With PBE, we obtain for hexagonal LiPt(0001) surface (space group P6_3/mmc, #194) a work function of 2.6 eV.
Calculations on the (111) surface of PdHg2 (space group P4/mmm) with r2SCAN yield a work function of 4.3 eV.